First-principles data

formula	space group	method	remark	heat of formation [eV/atom]
In3AlP3As	Amm2	DFT (LDA)	-	-0.29
Al4AsBi3	#25	r²SCAN+D3(BJ)	doubtful: it includes the strain energy of another functional's geometry	-0.10
ScRu2P2	#139	RPA@r²SCAN	-	-0.93
TaCu5Al4	#123	DFT (PBEsol)	-	-0.16
TeOBr2	#29	DFT (PBEsol)	doubtful: it includes the strain energy of another functional's geometry	-0.60
Hg3Te2Cl2	#199	mBEEF	-	-0.54
NiGe2	#225	rSCAN	-	-0.11
RbAgCaH4	#107	OFR2	-	-0.01
Li2ZnGeTe4	#121	rSCAN	doubtful: it includes the strain energy of another functional's geometry	-0.59
V3Ag2	I4/mmm	vdW-DF3-opt1	-	0.13
CdTe5	#10	AM05	-	-0.07
V4WC4	#87	PET-OMAD-S (machine-learned potential)	-	-0.51